First-principles data

Compound  Symmetry  System  Theory  Remark  Result
ordered Ge$_{0.25}$Si$_{0.75}$  #115  C incorporated on the Ge sublattice (CGe), chemically ordered alloy, elemental reservoirs (Δμ$_i$ = 0 for all species)  rev-vdW-DF2 with HSE06 band edges  not checked against measurements  formation energy with Fermi level in mid gap 1.10 eV; most stable charge with Fermi level in mid gap 0.00 e
reaction Ir(C2H4)2Cp(g) + Al(CH3)3(g) → IrAl(s) + CpH(g) + 2 C2H4(g) + 2/3 C2H2(g) + 5/3 CH4(g)  -  -  RPBE//rev-vdW-DF2  this method missed its lab check, putting depositions too far uphill  electronic reaction energy -1.26 eV; reaction free energy with each gas at 1 bar (200 °C) -3.42 eV; reaction free energy with each gas at 1 bar (300 °C) -3.84 eV; reaction free energy with each gas at 1 bar (400 °C) -4.25 eV
Hf6CoBi2  P-62m  r2SCAN structure  PBEsol + Boltzmann transport with a constant relaxation time  the same calculation in r2SCAN missed its lab check on Hall coefficients for a constant mean free path; so anisotropic that a polycrystal's value can lie far from the mean  ordinary weak-field Hall coefficient at 295 K (negative if electron-like) (field along a) -1.85 ×10⁻¹⁰ m³/C; ordinary weak-field Hall coefficient at 295 K (negative if electron-like) (field along c) 29.9 ×10⁻¹⁰ m³/C; ordinary weak-field Hall coefficient at 295 K (negative if electron-like) (averaged over directions) 8.73 ×10⁻¹⁰ m³/C
a-InGaZnO$_4$ (low density, 5.24 g/cc)  -  interstitial H (charge 0; as H on metal; nearest metals Zn at 1.7 Å, Zn at 2.3 Å, Zn at 2.9 Å, Ga at 3.1 Å and In at 3.4 Å)  DFT (r2SCAN)  not checked against measurements; a learned potential made the glass; this form is never the stable one in HSE06  standard deviation of the whole ESR pattern from In, Ga and H hyperfine splittings 19.2 mT; standard deviation of the whole ESR pattern from In, Ga and H hyperfine splittings (without the nucleus that adds most) 4.3 mT; participation ratio of the spin (as a share of a cell of about 170 atoms) 0.030
BPSG oxide with atomic ratios B/Si = 3/14 and P/Si = 2/14 (simulation cell Si$_{28}$B$_6$P$_4$O$_{75}$)  -  reaction Si-O + H2 → Si-H + H-O of one molecule with one Si-O bond, at one 1.62 Å bond selected for low product energy, attacked Si coordinated by 4 O, leaving O by 1 B and 1 Si, Si–O–B angle 121°  rev-vdW-DF2 on r2SCAN+rVV10 geometries  barely checked against measurements; the glass is a bond-switching model; other bonds change too; probably about 0.2 eV too low, to judge by coupled cluster on molecules  activation barrier (from the molecule's lowest state beside the bond) 2.23 eV
L12 Al3Li(111) under a thin melt-quenched SiO2 layer  -  layer atom density 38 per nm², sample mean (N = 2), simulation cell area 111 Å²  DFT (r2SCAN)  a learned potential made the layer  mean Al-O bond length between added atoms and the substrate 1.83 Å; mean Al-Si bond length between added atoms and the substrate 2.52 Å; mean Li-O bond length between added atoms and the substrate 2.02 Å; mean Li-Si bond length between added atoms and the substrate 2.75 Å
reactant complex of the gas-phase reaction Hf(CH3)2Cp2 + HOSiH2OSiH2OH → Hf(OSiH2OSiH2OH)(CH3)Cp2 + CH4  -  singlet; second reactant: a molecular model of a pair of neighbouring silanols; surface modeled: silica  ωB97M-V//ωB97X-D3(BJ)  not checked against measurements  enthalpy at 298 K relative to the separated reactants -28.2 kJ/mol
polar Pca2₁ phase of Hf$_{0.5}$Zr$_{0.5}$O$_2$ with 6.25 cat.% Y and F on 3.12% of anion sites  -  0 GPa, one Hf$_{15}$Zr$_{15}$Y$_2$O$_{62}$F$_2$ quasirandom supercell, lowest of the unconstrained ferroelectric switching paths found, 32 formula units  DFT (r2SCAN)  not checked against measurements  switching barrier 52.0 meV per formula unit
m-hafnium oxide  -  Ru in an interstitial position (Ru$_\text{i}$), net magnetization 2 μB (q = +2), 1 μB (q = +1)  HISS  the spin is unsure  mass-weighted displacement ΔQ between the charge states (+2/+1) 1.79 amu^½ Å; largest displacement of an atom between the charge states (+2/+1) 0.08 Å
C$_2$H$_6$ adsorbed on θ-CuAl$_2$(001) with Al termination  -  -  rev-vdW-DF2  this method missed its lab check  adsorption energy (negative if bound) -0.20 eV; formation energy (against CH4(g) and H2(g)) 0.51 eV
Al(Me-amd)(C$_2$H$_5$)$_2$* → Al(Me-amd)(C$_2$H$_5$)* + C$_2$H$_5$* on the Al/Rh-terminated RhAl(110) surface  -  Me-amd: N,N'-dimethylacetamidinate  r2SCAN+rVV10//rev-vdW-DF2  the same calculation in rev-vdW-DF2 missed its lab check  activation barrier from the adsorbed reactant 0.22 eV; energy of the transition state relative to the gas-phase reactant -1.82 eV
amorphous Ga2O3  -  Ga atom (bonded to 5 O; 2.94 Å from the defect) at an O vacancy holding one H (charge -1; as H on metal; the missing O was bonded to 3 Ga; nearest metals Ga at 1.5 Å, Ga at 1.7 Å, Ga at 2.2 Å, Ga at 2.9 Å and Ga at 3.4 Å)  DFT (r2SCAN)  not checked against measurements; a learned potential made the glass; metals trap two of the electrons, and in HSE06 such forms are almost never as stable as charge +1; includes a lasting rearrangement of the glass; without the cell's charged background, about 0.2 eV higher per unit of positive charge; with the core hole its sign may differ  initial-state Ga 1s binding-energy shift (relative to its element's mean in the defect-free film) -0.04 eV; initial-state Ga 1s binding-energy shift (relative to the same atom without the defect) -0.02 eV